First-principles data

According to r2SCAN+rVV10, monoclinic YSbSe3 (P2_1/m, #11) (anion: Se) has a hydrolysis energy (forming H2Se) of -0.47 eV per H₂O.
At the r2SCAN+rVV10 level, monoclinic In7SbSe20 (Cm, #8) (anion: Se) shows a hydrolysis energy (forming H2Se) of 0.17 eV per H₂O.
At the HSE06 level, tetragonal ordered Mg0.25Cd0.25Zn0.5Se (I-42m, #121) (anion: Se) shows a hydrolysis energy (forming H2Se) of -0.21 eV per H₂O.